crystal & symmetry & method & calculated band gap [eV] \\
\hline
La$_{2}$Ni$_{4}$GeSb$_{3}$ & #115 & r2SCAN & 0.00 \\